DFT results

Formula & Symmetry & Theory & Magnetization M [μ_B/atom] \\
\hline
V10Ge3Si3 & Fmm2 & DFT (PBEsol) & 0.00 \\
La₃YO₆ & R3̄, #148 & r2SCAN meta-GGA & 0.00 \\
Zn₃BeS₄ & P4̄3m, #215 & r2SCAN meta-GGA & 0.00 \\
Nb2InC MAX phase & P63/mmc & r2SCAN meta-GGA & 0.00 \\